Task: estimate the TASK result for platinum at the aluminum position (Pt_{Al}) in 2H-silver aluminium oxide (12.5% Pt doping) (remark: doubtful: the moment doesn't fit the electron count, so bands are partly filled on this k-mesh).
Answer: calculated largest energy gap near the Fermi level 1.820 eV and calculated energy separation between the highest filled and lowest empty states 0.000 eV
When undoped AgAlO2 (β, cristobalite type) is measured, the band gap is 2.95 eV.

Task: estimate the DFT (r2SCAN) result for Y substituting for Sn in cubic BaSnO3 in Pm-3m (1 in 8).
Answer: calculated largest energy gap near the Fermi level 2.579 eV and calculated energy separation between the highest filled and lowest empty states 0.000 eV
Experiment gives undoped BaSnO3 (perovskite, Pm-3m) a band gap of 3.1 eV.